{"compound": "Br3Y", "system": "2D sheet", "method": "HSEsol", "ionization potential (IP) [eV]": 8.43}
{"compound": "In2STe2 (100)", "space_group": "Imm2, orthorhombic", "system": "film 4.4 angstroms in thickness", "method": "HSE12", "ionization potential (IP) [eV]": 6.23}
{"compound": "Mg3SSe2 (100)", "space_group": "Immm, orthorhombic", "system": "film 9.5 angstroms in thickness", "method": "EV93", "ionization potential (IP) [eV]": 4.56}
{"compound": "Pb2SeSn2Te3 (10-10)", "space_group": "R-3m, rhombohedral", "system": "film 5.1 angstroms in thickness", "method": "DFT (r2SCAN)", "ionization potential (IP) [eV]": 4.74}
{"compound": "Hf2SSe3", "space_group": "P2_1/m, monoclinic", "system": "2D sheet, N = 2 layers", "method": "r2SCAN+D3(BJ)", "ionization potential (IP) [eV]": 5.99}
{"compound": "RbBeCl3", "space_group": "Cmc21", "system": "(010) surface, 13.7 Å film", "method": "DFT (r2SCAN)", "ionization potential (IP) [eV]": 7.17}
{"compound": "CaF6Sn (001)", "space_group": "Fm-3m, cubic", "system": "film 12.7 angstroms in thickness", "method": "WC", "ionization potential (IP) [eV]": 8.94}
{"compound": "AgAlS2", "space_group": "Pna21", "system": "(100) surface, 13.2 Å film", "method": "r2SCAN+D4", "ionization potential (IP) [eV]": 6.19}
{"compound": "AgF6V (100)", "space_group": "C2/m, monoclinic", "system": "film 11.8 angstroms in thickness", "method": "DFT (r2SCAN)", "ionization potential (IP) [eV]": 7.64}
{"compound": "beta-GeN2Sr2 (110)", "system": "film 7.3 angstroms in thickness", "method": "DFT (PBEsol)", "ionization potential (IP) [eV]": 2.66}
{"compound": "BaCaZnAs2", "space_group": "Cmc21", "system": "(110) surface, 16.7 Å film", "method": "hybrid DFT (HSE06)", "ionization potential (IP) [eV]": 3.10}
{"compound": "Ba2ClInO3 (100)", "space_group": "P4/nmm, tetragonal", "system": "film 6.3 angstroms in thickness", "method": "HISS", "ionization potential (IP) [eV]": 5.76}